DFT results

DFT (PBE) run on gadolinium pyrosilicate (space group #12) finished: ρ_calc = 5.29 g cm⁻³, formation energy with respect to competing phases = -10 meV per atom, cohesive energy = 6.66 eV/atom [measured: Gd2Si2O7 (Pna21): density = 5.46 g/cm³ (X-ray density)]
r2SCAN+U run on FeO2 (space group C2/m) finished: net spin moment = 0.00 μ_B/atom